Computed values

NiCu₆Zn in P4/mmm, neutral nickel vacancy defect (VNi), supercell size: 32 atoms
functional: DFT (r2SCAN)
density of states N(E) averaged over approximately EF ± 0.4 eV: 0.363 states/eV per atom

AuBi₂As in R3m
functional: vdW-DF-C09
density of states N(E) averaged over approximately EF ± 0.4 eV: 0.427 states/eV per atom

Ti₁₀BC₅Si₄ in P2/m
functional: rMS-RPBEl
density of states N(E) averaged over approximately EF ± 0.4 eV: 0.318 states/eV per atom

TaSi2 in P3212, Pt substituting for Si, 1 in 18
functional: hybrid DFT (HSE06)
density of states N(E) averaged over approximately EF ± 0.4 eV: 0.243 states/eV per atom